First-principles data

BiIn₂IrO₈ (space group Cmmm), -0.8% (001) biaxial strain / r2SCAN meta-GGA / magnetization M 0.17 Bohr magnetons per atom